Task: estimate the binary-encounter-Bethe (BEB) theory on G0W0 levels//ωB97X-D3(BJ) result for gaseous TiH(vinyl)3 (name: hydridotrivinyltitanium) (remark: not checked against measurements).
Answer: total ionisation cross section σ_ion for 70 eV electrons 21.2 Å², total ionisation cross section σ_ion for 100 eV electrons 20.4 Å², total ionisation cross section σ_ion for 200 eV electrons 16.0 Å², total ionisation cross section σ_ion for 500 eV electrons 9.29 Å² and total ionisation cross section σ_ion for 1000 eV electrons 5.61 Å²